Calculated properties

formula & symmetry & system & functional & result \\
\hline
Mg$_{2}$GeSe$_{4}$ & Pnma & - & r²SCAN & magnetic moment per atom 0.00 Bohr magnetons per atom \\
Sr$_{2}$Ta$_{15}$O$_{32}$ & R$\bar{3}$ & element: Sr & a learned potential, harmonic, on a structure that the potential relaxed and DFT didn't & frequency of the softest zone-centre optic mode with a machine-learning interatomic potential (negative when imaginary) 15 cm-1; highest zone-centre mode wavenumber from an ML force field neglecting LO/TO splitting 934 cm-1; lowest phonon frequency at cell-doubling wavevectors from a machine-learning potential (negative if imaginary) -32 cm-1; most negative phonon frequency (MLIP, 0 if no imaginary modes) -32 cm-1; MLIP maximum phonon frequency 936 cm-1 \\
GaCr$_{4}$Te$_{8}$ & F$\bar{4}$3m & - & r²SCAN & density ρ 5.97 g cm⁻³; ΔE vs. competing phases 6 meV per atom; cohesive energy E$_{c}$ 3.12 eV atom⁻¹; density of states at the Fermi energy 0.38 per eV per atom \\
Li$_{4}$Pd$_{3}$ & R$\bar{3}$m & - & r²SCAN & second-largest principal plasma energy ħω_p as a fraction of the largest 0.85; fraction of incident solar radiation absorbed by a flat surface 34 %; Q$_{LSP}$ (−ε′/ε″) at 1064 nm 1.03; reflectivity at 1064 nm 78 %; 1064 nm reflectivity contrast between light polarizations 7 points \\
Ce$_{2}$NiPtSn$_{2}$ & Pmc2$_{1}$ & - & r²SCAN & density ρ 9.44 g cm⁻³; ΔE vs. competing phases 30 meV per atom; cohesive energy E$_{c}$ 5.00 eV atom⁻¹; density of states at the Fermi energy 0.93 per eV per atom \\
β′-NbRu & - & - & r²SCAN & formation energy per atom -0.21 eV atom⁻¹ \\
CaCu2O4 & I41/a & - & strained cells' stresses (r2SCAN+rVV10) & input longitudinal modulus for the AMSET calculation 218 GPa \\
Pb6S5 & C2/m & - & optB86b-vdW & magnetic moment per atom 0.00 Bohr magnetons per atom \\